First-principles data

When a free-standing (010) slab of monoclinic (P21/c) ZrO2 with 6 cation layers (O → NH substitution, 1 per 27 Å² on each side) is calculated with r2SCAN+rVV10 (remark: not checked against measurements; sensitive to the arrangement of H; the k-mesh can miss a band edge), the electron affinity from the bulk CBM, averaged over both surfaces is 2.85 eV.
When a freestanding (101)-oriented HfO2 thin film 8 cation layers thick, cut from the ferroelectric orthorhombic Pca2_1 phase (polar c axis, Cl⁻ adsorption on the positive face and H⁺ adsorption on the negative face, 1 of each per 36 Å² surface cell) is calculated with one-shot HSE06 on r2SCAN+rVV10 orbitals and geometries (remark: not checked against measurements; sensitive to the arrangement of H; the k-mesh can miss a band edge), the electron affinity (EA) based on the bulk conduction band edge, on the face with positive polarisation charge is 2.10 eV and the depth of the bulk conduction band minimum below the vacuum level of the negative polar face is 0.71 eV.
We ran one-shot HSE06 on r2SCAN+rVV10 orbitals and geometries on a free-standing (100) slab of monoclinic (P21/c) Hf0.5Zr0.5O2 with 6 cation layers (Hf/Zr alternating plane by plane, 2×1 in-plane cell, unpassivated) (remark: not checked against measurements; the k-mesh can miss a band edge) and found that its electron affinity from the bulk CBM, averaged over both surfaces is 3.12 eV.